LaPd<sub>2</sub>SbP [#67], Ag dopant on a Pd site (5-fold site), 1-in-12 replacement; WC (remark: doubtful: it includes the strain energy of another functional's geometry); substitutional energy 1.59 eV
PdAl<sub>2</sub> intermetallic [#225], In dopant on an Al site, 1-in-32 replacement; SOGGA; substitutional energy 0.48 eV
SrIrZn<sub>2</sub> intermetallic [#160], Y dopant on a Sr site, 1-in-8 replacement; DFT (PBEsol); substitutional energy -0.44 eV
nickel tungsten oxide NiWO<sub>4</sub> [#13], Ce dopant on a W site, 1-in-4 replacement; DFT (PBEsol) (remark: not the ground state; doubtful); substitutional energy -0.89 eV